First-principles data

B3LYP-D4/C-PCM run on second transition state in the aqueous cleavage of the Si-Si bond of SiF2-Si on an edge of a ten-atom cage cut from silicon and capped with H, as on a (100) face (a cluster model of silicon) by water (helped by NH3), 3 further explicit waters, etchant at 1 mol/L, associative path; at this point: H transfer finished: Si–Si(leaving group) distance = 2.356 Å, imaginary frequency (absolute value) = 258 cm^-1
a collision-limit estimate on CCSD(T)//PBE0-D3(BJ) run on gas-phase reaction Hf(NH2)(OMe)3 → Hf(OMe)3 + NH2 (remark: not checked against measurements) finished: common logarithm of an upper bound on the high-pressure-limit rate constant in s⁻¹ at 200 °C = -28.7, common logarithm of an upper bound on the high-pressure-limit rate constant in s⁻¹ at 300 °C = -20.5, common logarithm of an upper bound on the high-pressure-limit rate constant in s⁻¹ at 400 °C = -14.8